Simulation summary

## a-InGaZnO4 (low density, 5.24 g/cc), O atom (bonded to 3 Ga at 1.86 to 1.88 Å), non-defective cell, melt-quench realization 7
DFT (r2SCAN) results
remark: such values missed their lab check; a learned potential made the glass
¹⁷O quadrupole coupling constant (C_Q): 6.33 MHz
η (EFG): 0.14

## pristine Rh(111) surface, reaction Ru(dmbd)(CO)3 → Ru(dmbd)(CO)2* + CO* (dissociative adsorption; dmbd = 2,3-dimethylbutadiene), slab model with a 0.99 nm² lateral cell
r2SCAN+rVV10 results
remark: not checked against measurements; r2SCAN+rVV10's magnetism here may be an artefact
E_ads before reaction (negative = bound): -3.51 eV
reaction energy from separated reactants to product: -3.98 eV
reaction energy ΔE, separated reactants → product, at the most favorable site found: -4.58 eV

## the reaction IrH(PF3)4* + H* → Ir(PF3)4* + H2* on Si-terminated IrSi(011) (axes b < a < c)
r2SCAN+rVV10//rev-vdW-DF2 results
remark: this method puts whole depositions too far uphill
surface reaction energy ΔE, each adsorbate in its own cell: 0.26 eV

## bare W(110), reaction ZrCl4 → ZrCl3* + Cl* at a full inhibitor layer of aniline (bound by aniline → C6H6N* + ½ H2; 2.0 per nm²), less one molecule per cell,, 1.48 nm² cell, gas at 10 Pa
transition-state theory on optB88-vdW//r2SCAN+rVV10 results
remark: not checked against measurements; with estimated vibrations
Arrhenius activation energy for reaction from the adsorbed state (250 °C): 0.31 eV
log10 of the rate constant from the adsorbed state in s⁻¹ at 250 °C: 10.1
decadic logarithm of the reverse reaction rate constant, k in s⁻¹, at 250 °C: 12.8
base-10 logarithm of the per-site forward rate in s⁻¹ at 250 °C, assuming no reverse reaction: 4.2

## gaseous Mo(C4H6)(CO)2, name: (butadiene)dicarbonylmolybdenum
B2GP-PLYP-D3(BJ)//ωB97X-D3(BJ) results
remark: not checked against measurements
vertical ionization energy: 7.48 eV
EA_vert: 1.15 eV
adiabatic electron affinity (AEA): 1.41 eV
anion VDE: 1.78 eV

## alpha-GeTe [R3m], Ir on Ge's site
hybrid DFT (HSE06) results
remark: a further charge may be stable; this method missed its lab check
most positive stable charge state: 1 e
lowest stable defect charge state: -3 e

## reaction Ru(EtCp)(dmpd)* → Ru(CH3C(CH)CHC(CH2)CH3)(EtCp)* + H* on Ru(0001) precovered with 3.8 NH per nm², 1.59 nm² cell, dmpd: 2,4-dimethylpentadienyl
optB88-vdW//rev-vdW-DF2 results
remark: the same calculation in rev-vdW-DF2 missed its lab check on clean surfaces' barriers; any barrier to entering the layer is left out
apparent activation energy relative to the gas-phase reactant: -0.13 eV

## substrate-free Hf0.5Zr0.5O2 film with a thickness of 2 cation layers, cut parallel to the (001) plane of the polar Pca21 crystal, [001] polar axis, layer-by-layer Hf/Zr ordering, O → 2 F exchange on both faces (2 per face per 26 Å²), faces assigned by as-cut polarity
r2SCAN+rVV10 results
remark: not checked against measurements
E_rel of the parent crystal (reference: bulk monoclinic P21/c): 39.3 meV per cation